When In5Sn (space group R32) is calculated with DFT (PBEsol), the lattice constant a is 5.798 Å, the lattice constant c is 15.99 Å, the density is 7.411 g/cm³, the mean distance to the nearest neighbour is 3.267 Å and the shortest distance between two atoms is 3.262 Å.
We ran r2SCAN meta-GGA on Pd8AuSn2 (space group Immm) and found that its lattice constant a is 4.167 Å, its lattice constant b is 7.259 Å and its lattice constant c is 12.06 Å.